Au1 Br7 Pb1 Sn1 (space group #1) was studied in PET-MAD-S 1.6 (machine-learned potential), where its lowest ω_opt(Γ) (< 0 if imaginary) equals 27.18 1/cm.
Within MACE-MPA-0+D3(BJ) (machine-learned potential), K2LuGaO4 (space group P2/m) is found to have a mean atomic volume of 14 Å^3/atom.
Within mBEEF, I1 Mg1 Rb1 Te1 (space group #156) is found to have a mean atomic volume of 41 Å^3/atom.
Within r2SCAN+SOC, Al2 Cd2 Te6 Zn1 (space group #1) is found to have a harmonic mean of the directional hole effective masses of 0.399 mₑ.
As3 B3 Ga1 Sb1 (space group #156) was studied in DFT-LDA (remark: without LO-TO splitting), where its highest phonon wavenumber at q = 0 (without LO–TO splitting) equals 668 1/cm.
Within PET-OMat-S (machine-learned potential), Ge1 Si5 Sn2 (space group #25) is found to have a θ_D from elastic constants of 377.7 K.
Within TASK, BaBi2O4 (space group C2/m) is found to have a calculated lowest direct bandgap of 3.260 eV.
Within PET-OMat-S (machine-learned potential), Cs1 Li2 Rb1 S2 (space group #99) is found to have a mean atomic volume of 26 Å^3/atom.
Ca1 Mg3 Se4 (space group #8) (-1.2% uniaxial strain along [010]) was studied in r2SCAN+D3(BJ), where its total energy per atom referenced to zero strain equals 0.480 meV/atom and its axial stress under uniaxial loading (tensile positive) equals -0.468 GPa.
Within DFT (PBEsol), P1 S3 Sb2 Sc6 (space group #12) is found to have a lowest ω_opt(Γ) (< 0 if imaginary) of 88.58 1/cm.
Within PBEsol+SOC, Al2 B4 P1 Sb5 (space group #156) is found to have a calculated E_gap of 0.0 eV.
ZrTiMoLi (space group F-43m) was studied in rev-vdW-DF2 (remark: doubtful: it includes the strain energy of another functional's geometry), where its formation energy equals 0.1 eV per atom.
Ca1 La3 Pd2 Zn4 (space group #5) was studied in r2SCAN meta-GGA, where its mean atomic volume equals 23 Å^3/atom.
Within rVV10, Br5 Cd1 I1 Sn2 (space group #8) is found to have a mean atomic volume of 34 Å^3/atom.
Cl1 F3 Pd1 Rb2 (space group #38) was studied in HSE06 hybrid DFT (remark: without LO-TO splitting), where its highest phonon wavenumber at q = 0 (without LO–TO splitting) equals 510 1/cm.
Within PET-OMat-S (machine-learned potential), As1 C2 Hf4 Si1 (space group #187) is found to have a lowest ω_opt(Γ) (< 0 if imaginary) of 68.39 1/cm.
Within mBEEF, Au1 B1 Ti1 (space group #164) is found to have a DOS near E_F (about ±0.2 eV) of 0.380 states/eV per atom.
C4 Nb1 V1 W2 (space group #35) was studied in DFT (PBEsol), where its DOS near E_F (about ±0.2 eV) equals 0.684 states/eV per atom, its Hill-averaged shear modulus G_H equals 194.5 GPa, its VRH Young's modulus equals 490.3 GPa, its Poisson's ratio (Voigt–Reuss–Hill average) equals 0.261, its longitudinal wave velocity of the polycrystalline aggregate equals 7.287 km s⁻¹ and its polycrystalline shear wave velocity equals 4.146 km s⁻¹.
Within DFT (PBEsol), Pb3 Se1 Te2 (space group #71) is found to have a formation energy of -0.4 eV per atom.
Within DFT (PBEsol), Ca2 S3 Y1 (space group #164) is found to have a K_0 of 74 GPa.
Al2 As4 Ca3 (space group #15) (-1.2% biaxial strain in the (010) plane) was studied in HSE06 hybrid DFT, where its distance from calcium to the furthest atom in its first coordination sphere equals 3.737 Å and its strain component in the direction normal to (010) equals 0.571 %.
Within rVV10, Sn2Ge2S2TeSe (space group Pm) is found to have a K_0 of 27 GPa.
Within HSE06 hybrid DFT, Ca3S2BrCl (space group Cm) (remark: doubtful) is found to have a harmonic mean of the directional hole effective masses of 1.289 mₑ.
Au1 Fe4 Hf1 (space group #216) was studied in HSE06 hybrid DFT, where its mean atomic volume equals 15 Å^3/atom.